Formula  Space group  Method  Energy of formation [eV per atom]  expt.
TlGe3SbTe5  R3m, rhombohedral  HSEsol  -0.12  -
gallium orthophosphate (GaPO4)  C2/m, monoclinic  PBE  -1.96  GaPO4 (trigonal, P3121): formation enthalpy -1413 kJ/mol